{"compound": "PdPtGa4", "space_group": "P4/mmm", "method": "r²SCAN", "stiffness coefficient c11 [GPa]": 157, "stiffness coefficient c12 [GPa]": 97.1, "stiffness coefficient c13 [GPa]": 113, "stiffness coefficient c33 [GPa]": 140, "stiffness coefficient c44 [GPa]": 27.3, "stiffness coefficient c66 [GPa]": 13.1}